Simulation summary

crystal  symmetry  method  result
HgAl2Te4  P-42m  r²SCAN+rVV10  V/N 32.1 Å³ per atom
Na2PbS2  P-3m1  r2SCAN meta-GGA  mass per unit volume 4.32 g/cm^3; energy above the convex hull of competing phases 23 meV atom⁻¹; cohesive energy per atom 3.18 eV atom⁻¹